We ran DFT-HSE06 on rhombohedral ThBi (R-3m) and found that its density of states within about 0.4 eV of the Fermi energy is 0.873 states/eV per atom.
When BaAg2GeS3Se (P21) (-2% biaxial strain in the (100) plane) is calculated with PET-OMat-S (machine-learned potential), the average volume per atom is 25.3 Å^3/atom.